Q: What does SCAN give for HfMoCN [P3m1, trigonal] (-1.2% equibiaxial strain in (0001))?
A: The average DOS within approximately ±0.2 eV of the Fermi level is 0.738 states/eV per atom and the Fermi velocity averaged over the Fermi surface is 3.082 10⁵ m/s.

Task: estimate the DFT (PBEsol) result for TaW2Mo [P2/m, monoclinic] (+2.25% biaxial strain parallel to (001), zero out-of-plane strain).
Answer: average DOS within approximately ±0.2 eV of the Fermi level 0.404 states/eV per atom, Fermi velocity averaged over the Fermi surface 7.147 10⁵ m/s, strain-induced change in total energy 30.38 meV per atom and average in-plane stress (σ_xx + σ_yy)/2 (tensile > 0) 12.97 GPa

Task: estimate the DFT (LDA) result for SnV2CGe2 [P3m1, trigonal].
Answer: average DOS within approximately ±0.2 eV of the Fermi level 0.756 states/eV per atom

Task: estimate the DFT (r2SCAN) result for Pt5PdGe2Si [Amm2, orthorhombic] (+1.5% [010] uniaxial strain).
Answer: average DOS within approximately ±0.2 eV of the Fermi level 0.211 states/eV per atom, strain-induced change in total energy 1.151 meV per atom and axial stress under uniaxial loading (tensile positive) 1.712 GPa

Q: What does DFT (PBE) give for a sheet of TaNbS2Se2?
A: The average DOS within approximately ±0.2 eV of the Fermi level is 0.514 states/eV per atom.

Task: estimate the DFT (PBE) result for a two-dimensional crystal of NbSSe (uniaxially strained in-plane by +4.5%, normal to a shortest lattice vector).
Answer: average DOS within approximately ±0.2 eV of the Fermi level 0.925 states/eV per atom, strain-induced change in total energy 18.15 meV per atom and uniaxial stress (tension positive) 3.663 N/m

Task: estimate the rSCAN result for NbRu2Ti [Fm-3m, cubic] (remark: doubtful).
Answer: average DOS within approximately ±0.2 eV of the Fermi level 0.787 states/eV per atom

Q: What does SCAN give for CuGeAl2S5 [P3m1, trigonal] (remark: doubtful)?
A: The average DOS within approximately ±0.2 eV of the Fermi level is 0.343 states/eV per atom.

Task: estimate the DFT (PBEsol) result for Sr2CrWO6 [Fm-3m, cubic].
Answer: average DOS within approximately ±0.2 eV of the Fermi level 0.146 states/eV per atom and spin polarization near the Fermi level -100 %

Q: What does DFT (PBE) give for LiNiOS [R3m, rhombohedral] (under 4 GPa)?
A: The average DOS within approximately ±0.2 eV of the Fermi level is 0.596 states/eV per atom and the Fermi velocity averaged over the Fermi surface is 2.699 10⁵ m/s.

Q: What does DFT (LDA) give for alpha-TiPt (in the unit cell of MoPt)?
A: The average DOS within approximately ±0.2 eV of the Fermi level is 1.010 states/eV per atom and the Fermi velocity averaged over the Fermi surface is 3.309 10⁵ m/s.

Task: estimate the DFT (r2SCAN) result for Co3Pt2Cu3 [P4mm, tetragonal] (-3% biaxial strain parallel to (001), zero out-of-plane strain).
Answer: average DOS within approximately ±0.2 eV of the Fermi level 0.635 states/eV per atom, spin polarization near the Fermi level -57.09 % and largest atomic spin magnetic moment 1.995 μ_B